a collision-limit estimate on CCSD(T)//PBE0-D3(BJ) predicts that the gas-phase reaction [La(SMe)3]2 → 2 La(SMe)3 (remark: not checked against measurements) has an upper limit of log10 k∞ (k∞ in s⁻¹) at 200 °C of -12.6, an upper limit of log10 k∞ (k∞ in s⁻¹) at 300 °C of -7.1 and an upper limit of log10 k∞ (k∞ in s⁻¹) at 400 °C of -3.3.
r2SCAN with a full core hole gives an O atom (neighbours Ga at 1.86 Å (which has 5 O), Ga at 1.90 Å (5 O), Ga at 1.92 Å (5 O)) in Ga$_2$O$_3$ with an amorphous structure (undefected host, quenched structure no. 1, broadening width 1 eV, energies corrected to reproduce the experimental peak in ZnO) (remark: not checked against measurements; a learned potential made the glass) an oxygen K-edge photoabsorption cross section at peak 1 of 2 of 1.36 Mb and an O K-edge XAS intensity at the top of peak 2 of 2 (as a cross section) of 0.90 Mb.
r2SCAN gives SiGe (F-43m) with In on 1.56% of the Ge sites (3.7×10²⁰ cm⁻³) (ordered alloy, periodic array of neutral dopants, at the undoped r2SCAN lattice, no spin-orbit coupling) (remark: not checked against measurements) an E$_F$ depth below E$_V$ (undoped host in the RBA, same hole density p) of 0.190 eV and a Fermi-level density of states N(E$_F$) for the same number of holes in rigid host bands of 3e+21 per eV per cm³.
RPBE on rescaled r2SCAN geometries predicts that a free-standing (100) nanofilm (thickness 0.72 nm) of cubic Cu (copper) in Fm$\bar{3}$m, cubic (4 atomic layers thick, top surface covered by an ordered hydrogen overlayer at 7.8 atoms nm⁻²) (remark: this method missed its lab check on elements' work functions) has a mean work function φ (upper and lower surfaces) of 4.40 eV.